Computed values

## cubic Co4Na3As4 in I-43m
r2SCAN meta-GGA results
E_f: -0.33 eV per atom

## orthorhombic Ni4TaHf7 in Imma
r2SCAN meta-GGA results
atomic volume: 17.7 Å^3/atom

## rhombohedral CrH3 (chromium(III) hydride) in R-3c
r2SCAN meta-GGA results
E_f: 0.09 eV per atom

## GeTe in Pnma
r2SCAN meta-GGA results
theoretical density: 5.57 g/cc
E_coh: 3.08 eV per atom
measured: GeTe (R3m): density = 6.14 g/cm³, cohesive energy = 589 kJ/mol, or 3.05 eV per atom (heats of formation)

## rhombohedral Bi2Y4KTe3 in R-3m, spin-orbit: if heavy
the Boltzmann equation for a metal (on r2SCAN's electron-phonon coupling, with PBEsol's spin-orbit correction) results
phonon contribution to the electrical resistivity at 300 K at the r2SCAN level, with any spin-orbit coupling (SOC) correction included: 79.34 μΩ·cm
intrinsic (phonon-limited) resistivity along the easy transport direction at 300 K: 53.54 μΩ·cm
ratio of the largest to the smallest principal resistivity: 40.61
electronic mean free path ℓ at T = 300 K from r²SCAN, with any spin–orbit coupling correction included: 7.3 nm
electron Drude lifetime τD at T = 300 K from r2SCAN, with spin–orbit correction if any: 13.2 fs
300 K resistivity of 8-nm-wide square nanowires from r2SCAN, corrected for spin-orbit interaction where applicable: 82.1 μΩ·cm

## Ca2InGa2GeSi2O12F in P21/m
G0W0 with spin-orbit coupling results
calculated E_gap: 6.27 eV

## tetragonal ordered ScGe0.5Si0.5O in P-4m2, spin-orbit: if heavy
r2SCAN meta-GGA results
300 K resistivity of 8-nm-wide square nanowires from r2SCAN, corrected for spin-orbit interaction where applicable: 18.4 μΩ·cm

## V4ZnGa9 in Cmmm
r2SCAN meta-GGA results
atomic volume: 15.4 Å^3/atom